Computed values

HSE06 predicts that ZrIn2Br2Cl4 in C2/m has a calculated E_g (direct) of 3.28 eV and a calculated band-gap energy (incl. SOC) of 3.05 eV.